{"formula": "NH2/NH-terminated β-Si3N4(0001) with 6.0 NH2 nm⁻² and 6.0 NH nm⁻²", "case": "O atom (in a molecule with no bond to the surface; bonded to C; accepting an H bond from N) of intact adsorbed HCOOH, adsorbed at a surface density of 0.67 × 10¹⁴ per cm²", "xc": "r2SCAN ΔSCF on r2SCAN+rVV10 geometries", "remark": "its lab check passed, but had no case like this", "O 1s binding energy (referenced to the vacuum level of the adsorbate-free surface, calibrated to one measured line) [eV]": 536.29}
{"formula": "Ti(OH)4(H2O)2(aq) + H⁺ + CH3O3S⁻ = Ti(CH3O3S)(OH)3(H2O)2(aq) + H2O", "case": "ligand, in any protonation state: methanesulfonate", "xc": "r2SCAN-D4/SMD//B3LYP-D4 with 12 explicit outer waters", "remark": "not checked against measurements, and ωB97M-V/SMD's mean absolute error on binding constants is 1.8 log units", "log_10 K (25 °C)": 5.0}
{"formula": "gas-phase protolysis Ni(tmeda)Cl2 + HCOOH → Ni(tmeda)(HCOO)Cl + HCl", "case": "tmeda: tetramethylethylenediamine", "xc": "ωB97M-V//ωB97X-D3(BJ)", "remark": "this method missed its lab check on activation energies; the saddle lies below the separated products", "298 K activation enthalpy for the triplet channel measured from the separated-reactant asymptote [kJ mol⁻¹]": 4.3}
{"formula": "free pair of neutral chromium and lutetium atoms", "case": "lowest electronic state found, head-on collision, vs. center-of-mass energy", "xc": "scalar-relativistic MP2", "remark": "not checked against measurements; far from CCSD(T), as second order isn't enough", "closest-approach distance at 30 eV [Å]": 1.247}